Calculated properties

| formula | space group | case | method | remark | result |
|---|---|---|---|---|---|
| Mg2 Pb4 Se5 Te1 | P-3m1, no. 164 | - | B3LYP | - | calculated direct band gap 1.495 eV |
| HfRhIn5 intermetallic | P4/mmm, no. 123 | P = 1 GPa | DFT-PBEsol | - | density of states within about 0.2 eV of the Fermi energy 0.411 states/eV per atom |
| CuAu-ordered GaP0.5As0.5 | P-4m2, no. 115 | - | PBEsol+D3(BJ) | without LO-TO splitting | ω_max(Γ) 366 cm^-1 |
| As1 C1 Mo3 | Cmcm, no. 63 | (001) biaxial strain, ε = +1.5% | MS1 | - | density of states within about 0.2 eV of the Fermi energy 0.760 states/eV per atom |